Simulation summary

TiAl7 in P2/m, Ta substituting for Ti, 1 in 4; PET-OMat-S (machine-learned potential); substitution energy: 0.33 eV
MoB (molybdenum monoboride) in C2/c, No. 15, ruthenium substituting for molybdenum, substitution level 1/14; DFT-HSE06; substitution energy: 0.82 eV
ordered RhGe$_{0.75}$Si$_{0.25}$ in Pm, No. 6, aluminum substituting for germanium (site 3 of 3), substitution level 1/12; MACE-MPA-0 (machine-learned potential); substitution energy: -0.54 eV
Ta3Nb3AsP5 in P1, W substituting for Ta (next to 4 As and 2 P), 1 in 12; BEEF-vdW; substitution energy: 0.97 eV